Calculations on La4Mg2P3S2 in P-3m1 with r²SCAN+rVV10 yield a ρ_calc of 4.74 g/cc, an energy above the convex hull of competing phases of 20 meV atom⁻¹, a cohesive energy Ec of 5.16 eV per atom and a total DOS at the Fermi energy of 0.35 per eV per atom. Calculations on Pd2Ni2Ag6LiNaO12 in R3 with r²SCAN+U yield a ρ_calc of 7.00 g/cc. With DFT-r2SCAN, we obtain for Be2GeSiN4 in I-4 a ρ_calc of 4.15 g/cc and a cohesive energy Ec of 5.49 eV per atom. Calculations on Ni3GeTe2 in P63/mmc with r²SCAN+rVV10 yield a ρ_calc of 7.70 g/cc, an energy above the convex hull of competing phases of 6 meV atom⁻¹, a cohesive energy Ec of 4.22 eV per atom and a total DOS at the Fermi energy of 0.56 per eV per atom. When Ni3GeTe2 (P63/mmc) is measured, the density is 7.89 g/cm³ (hexagonal, X-ray density). Calculations on zircon-type NbBO4 with r²SCAN+rVV10 yield a ρ_calc of 5.25 g/cc, an energy above the convex hull of competing phases of -68 meV atom⁻¹ and a cohesive energy Ec of 6.90 eV per atom. Experimentally, it has a density of 5.27 g/cm³ (zircon type, X-ray density). Calculations on NaSbSe2 in C2/c with r²SCAN+rVV10 yield a ρ_calc of 4.76 g/cc, an energy above the convex hull of competing phases of -55 meV atom⁻¹ and a cohesive energy Ec of 3.08 eV per atom. In experiments on NaSbSe2 (β, NaCl type, high-temperature modification, Fm-3m), the density is 4.73 g/cm³ (X-ray density). With DFT-r2SCAN, we obtain for Ba2TiO4 in Pnma a ρ_calc of 4.54 g/cc, an energy above the convex hull of competing phases of 38 meV atom⁻¹ and a cohesive energy Ec of 6.12 eV per atom. In the lab, Ba2TiO4 (P21/c) shows a density of 5.3 g/cm³ (pycnometric). With DFT-r2SCAN, we obtain for Sc4Lu2SiS5 in Cmcm a ρ_calc of 5.22 g/cc, an energy above the convex hull of competing phases of 28 meV atom⁻¹, a cohesive energy Ec of 5.59 eV per atom and a total DOS at the Fermi energy of 0.39 per eV per atom. Calculations on NaGaTe2 in I4/mcm with r²SCAN+rVV10 yield a ρ_calc of 5.10 g/cc, an energy above the convex hull of competing phases of -3 meV atom⁻¹ and a cohesive energy Ec of 3.00 eV per atom. Calculations on SnZrN2 in R3m with DFT-r2SCAN yield a ρ_calc of 5.97 g/cc, an energy above the convex hull of competing phases of 299 meV atom⁻¹ and a cohesive energy Ec of 5.39 eV per atom. Calculations on Nb2S3 in R-3m with HSE06+D3 yield a ρ_calc of 5.62 g/cc. Experiment gives Nb2S3 (phase not stated) a density of 6 g/cm³ (x-ray). With r²SCAN+rVV10, we obtain for SnSb2 in P6/mmm a ρ_calc of 7.18 g/cc, a cohesive energy Ec of 2.87 eV per atom and a total DOS at the Fermi energy of 0.523 per eV per atom.